Simulation summary

SiO2 (C2/c), temperature: 300
functional: Boltzmann equation in r2SCAN
mean width of the phonons, as a share of their frequency, in r2SCAN at 300 K: 1.1 %
share of the lattice thermal conductivity that is tunnelling between modes at 300 K by the Boltzmann equation in r2SCAN: 9.00 %

Sr3Mg6Sn2Si3(20-23) slab (P63/m)
functional: r2SCAN
remark: perhaps lowered by a distortion
surface energy: 0.8 J/m²